Calculated properties

[ωB97M-V/C-PCM//B3LYP-D4] Si–O bond cleavage in Si(OH)3-OGe(OH)3 (a cluster model of SiGe oxide) by aqueous H2F3⁻, 3 added explicit waters, c(etchant) = 1 mol/L, along the associative path (remark: this method missed its lab check): Gibbs energy barrier at 25 °C (largest rise from the reactants or any minimum reached first) = 43.4 kJ/mol, log10 of the Eyring rate per bond in s⁻¹ (25 °C, 1 mol/L of etchant) = 5.2
[ωB97M-V/SMD//B3LYP-D4] aqueous oxidation of the Si-Si bond of SiH(NH2)2-SiH3 (a cluster model of silicon-rich nitride) by peracetic acid, 3 additional explicit water molecules, 1 M etchant, stepwise oxidation (remark: this method missed its lab check): Gibbs energy barrier at 25 °C (largest rise from the reactants or any minimum reached first) = 32.8 kJ/mol, log10 of the Eyring rate per bond in s⁻¹ (25 °C, 1 mol/L of etchant) = 7.1, log10 of the second-order Eyring rate constant per bond in L mol⁻¹ s⁻¹ (25 °C, dilute limit) = 7.1
[LC-ωPBE-D3(BJ)/SMD//B3LYP-D4] Ge-H cleavage reaction between the OH⁻ anion and SiGe in aqueous media (cluster model: Ge(GeH3)(SiH3)2-H), microsolvated by 3 additional H2O, c(etchant) = 1 mol/L, direct path without an adduct (remark: this method missed its lab check; ωB97M-V's barriers for Ge and SiGe are far above those from measured etch rates): Gibbs energy barrier at 25 °C (largest rise from the reactants or any minimum reached first) = 137.6 kJ/mol, log10 of the Eyring rate per bond in s⁻¹ (25 °C, 1 mol/L of etchant) = -11.3
[PBE0-D3(BJ)/SMD//B3LYP-D4] the aqueous cleavage of the Si-O bond of SiH2(GeH3)-OH (a cluster model of SiGe) by HF2⁻, 3 further explicit waters, etchant at 1 mol/L, associative path (remark: this method missed its lab check; rough, as its top isn't a saddle): Gibbs energy barrier at 25 °C (largest rise from the reactants or any minimum reached first) = 51.1 kJ/mol, log10 of the Eyring rate per bond in s⁻¹ (25 °C, 1 mol/L of etchant) = 3.8
[r²SCAN-D4/SMD//B3LYP-D4] Si-H cleavage reaction between the HF2⁻ anion and SiGe in aqueous media (cluster model: SiH(GeH3)(OH)-H), 3 added explicit waters, c(etchant) = 1 mol/L, along the associative path (remark: this method missed its lab check): Gibbs energy barrier at 25 °C (largest rise from the reactants or any minimum reached first) = 54.1 kJ/mol, log10 of the Eyring rate per bond in s⁻¹ (25 °C, 1 mol/L of etchant) = 3.3
[DLPNO-CCSD(T)/CBS//B3LYP-D4 plus ωB97M-V/SMD solvation] neutral In–As bond hydrolysis in In(OH)2(H2O)–AsH2 (InAs cluster model) in water, etchant at 1 mol/L, no additional explicit waters, hydrolysis path (remark: this method missed its lab check; the metal has fewer neighbors than in many solids, so may react far more easily than its film; the metal may hold too few waters; ωB97M-V's barriers on metals are below measured ones): Gibbs energy barrier at 25 °C (largest rise from the reactants or any minimum reached first) = 124.9 kJ/mol, log10 of the Eyring rate per bond in s⁻¹ (25 °C, in pure water) = -9.1
[PBE0-D3(BJ)/SMD//B3LYP-D4] aqueous cleavage of the Si-O bond of Si(OH)3-OH by water (helped by F⁻), 3 added explicit waters, c(etchant) = 1 mol/L, along the associative path (remark: this method missed its lab check): Gibbs energy barrier at 25 °C (largest rise from the reactants or any minimum reached first) = 79.1 kJ/mol, log10 of the Eyring rate per bond in s⁻¹ (25 °C, 1 mol/L of etchant) = -1.1
[ωB97M-V/C-PCM//B3LYP-D4] aqueous cleavage of the Si-O bond of Si(OH)2-O in the ring Si(OH)2O(Si(OH)2O) (a cluster model of strained SiO2) by H3PO4, plus 3 explicit H2O, etchant conc. 1 M, proceeding associatively on a path other than the lowest found (remark: this method missed its lab check; a structure keeps a stray imaginary mode): Gibbs energy barrier at 25 °C (largest rise from the reactants or any minimum reached first) = 24.1 kJ/mol